First-principles data

We ran r²SCAN on NiZrH₃ in #63 and found that its min. optical phonon freq. is 99 cm^-1, its ω_max(Γ) without LO-TO splitting is 1374 cm^-1 and its frequency ω for in-phase motion of hydrogen and its periodic copies is 1101 cm^-1. We ran r²SCAN on Sr2Th2Cu4Si in P-3m1 and found that its min. optical phonon freq. is 32 cm^-1, its ω_max(Γ) without LO-TO splitting is 253 cm^-1 and its frequency ω for in-phase motion of strontium and its periodic copies is 77 cm^-1. When Sm₃BO₃S₃ in #2 is calculated with r²SCAN+rVV10, the min. optical phonon freq. is 68 cm^-1, the maximum phonon frequency ω_max at Γ (with NAC) is 1344 cm^-1, the total width of the hyperbolic bands is 269 cm^-1 and the lowest polar phonon frequency is 88 cm^-1. When TiRb₂Se₃ in #63 is calculated with r²SCAN+rVV10, the min. optical phonon freq. is 37 cm^-1, the maximum phonon frequency ω_max at Γ (with NAC) is 374 cm^-1 and the total width of the hyperbolic bands is 162 cm^-1.